First-principles data

According to r2SCAN+rVV10, an O atom (in CHO2; bonded to C, and to Ga of the surface; one of 2 alike) of reacted HCOOH (split into CHO2 (on Ga) and H (on O)) on β-Ga2O3 (010) surface without adsorbates (surface concentration Γ = 0.73 nm⁻²) (remark: the surface is metastable, as it has a lower form; other products may be lower) has a d(O–C) of 1.25 Å, an adsorbate–surface O–Ga bond length of 1.94 Å and a height z (z = 0 at the top heavy atom of the adsorbate-free surface) of 1.6 Å.
At the DD-PBE0 level, O-site vacancy in 5:1 In:Nb amorphous oxide (cation atomic ratio) (Fermi energy at EC, chemical potential set by ½O2) (remark: a learned potential made the glass; not checked against measurements; single trapped electrons weren't searched, and may be lower in hybrids) shows a standard deviation of the site-dependent formation energy for the charge state q = +2 of 0.42 eV.
At the r2SCAN level, an In atom (bonded to 6 O; 3.93 Å from the defect) at interstitial H (charge -1; as H on metal; nearest metals Zn at 1.8 Å, In at 2.0 Å, Zn at 2.0 Å, Ga at 3.1 Å and Zn at 3.6 Å) in amorphous indium gallium zinc oxide with an atomic ratio of In:Ga:Zn = 1:3:2 (remark: such values missed their lab check, which had only other elements; a learned potential made the glass; usually not the lowest form at this charge; includes a lasting rearrangement of the glass) shows a C_Q (e²qQ/h) of ¹¹⁵In of 210 MHz and a quadrupolar asymmetry of 0.76.
At the PBE0-D3(BJ)/SMD//B3LYP-D4 level, the splitting of the B–O bond of B(OH)2-OSi(OH)3 (a molecular model of borosilicate glass) on reaction with H3PO4 in water (4 additional explicit water molecules, 1 M etchant, associative mechanism) (remark: this method missed its lab check; the change with temperature is unreliable) shows a log₁₀(k_TST/s⁻¹) per bond (80 °C, [etchant] = 1 M) of 3.5 and a log₁₀(k_TST/s⁻¹) per bond (160 °C, [etchant] = 1 M) of 3.2.
At the HSE06 level, the Au_Si–Li_i pair in Si (charge 0, spin 1, about C3v symmetry, nucleus: Au with 4 Si at 2.36 to 2.45 Å and 1 Li at 2.48 Å, part of the defect and with the most spin) (remark: transition-metal guests' couplings missed their lab check; the ground state is unsure; the orbital term is left out, and may be large) shows an isotropic part of the ¹⁹⁷Au hyperfine tensor of -32.6 MHz and a ¹⁹⁷Au anisotropic hyperfine coupling b (A∥ = a + 2b) of -8.48 MHz.
According to r2SCAN with semicore states, an O atom (bonded to 3 In and 1 Zn at 2.00 to 2.28 Å) in amorphous indium gallium zinc oxide with an atomic ratio of In:Ga:Zn = 2:1:1 (pristine, quenched model 8) (remark: such values missed their lab check; a learned potential made the glass) has a NQCC C_Q for ¹⁷O of 2.71 MHz.
According to PBEsol, IrSi (Pnma) (MnP structure with b < a < c, sheared on the (100) plane in the [010] direction, remaining stresses relaxed to zero) has a shear force per unit deformed area at 1.4% shear strain of 1.55 GPa, a shear force per unit deformed area at 3.5% shear strain of 3.78 GPa, a shear force per unit deformed area at 7% shear strain of 6.93 GPa, a shear force per unit deformed area at 10.5% shear strain of 8.98 GPa, a shear force per unit deformed area at 14% shear strain of 10.1 GPa and a shear force per unit deformed area at 17.5% shear strain of 10.8 GPa.
According to rev-vdW-DF2, the band of the symmetric Mo-O stretch of O bonded to three Mo (one mode per cell) at the reacting site after the step OMe* → O* + CH3* (earlier: OMe is adsorbed alone) on bare (110)-oriented Mo (cell area 1.1 nm²) (remark: such values missed their lab check in r2SCAN+rVV10; the product may have lower forms) has a band position (harmonic approximation) of 531 1/cm.